Task: estimate the transition-state theory on RPBE with r²SCAN+rVV10's prefactor result for an individual molybdenum atom adsorbed on the (110) surface of copper under an equibiaxial compressive strain of 1.5% (remark: not checked against measurements; the adatom is metastable, as it's lower once it enters or rearranges the surface; functionals disagree on its spin; the prefactor is assumed, and may be tenfold off).
Answer: surface exchange rate per path for the adatom at 25 °C 1.8e+10 s⁻¹ and surface exchange rate per path for the adatom at 100 °C 4.5e+10 s⁻¹